low-density amorphous InGaZnO4 (5.53 g/cm³), O atom (bonded to 1 In, 1 Ga and 1 Zn at 1.84 to 2.07 Å), defect-free, quenched sample 4
functional: HSE06 on r²SCAN geometries
remark: such values missed their lab check; a learned potential made the glass
quadrupole coupling C_Q of ¹⁷O: 5.13 MHz